Calculated properties

Within HSE06-D3(BJ)//r2SCAN+rVV10, the reaction Hf-O-H* + Zr(NMe2)4 → Hf-O-Zr(NMe2)3* + HNMe2 (next cycle's ligand exchange; following O-H* + HfCl4 → O-HfCl3* + HCl and then O-HfCl3* + H2O → O-HfCl2(OH)* + HCl and then O-HfCl2(OH)* + H2O → O-HfCl(OH)2* + HCl and then O-HfCl(OH)2* + H2O → O-Hf(OH)3* + HCl; the grafted Hf is bonded to one O and one OH of the surface) on low-cristobalite SiO2(101) with 4.9 single silanol groups per square nanometre (1.63 nm² surface cell) (remark: r2SCAN+rVV10 missed its lab check on barriers) is found to have a surface reaction barrier from the adsorbed reactant, E_act of 0.20 eV, a saddle-point energy relative to the separated reactants of -1.83 eV, an Ea,rev (from adsorbed products) of 0.98 eV and a ΔE‡_overall, largest rise from any state to a subsequent one, desorption step included of 1.32 eV.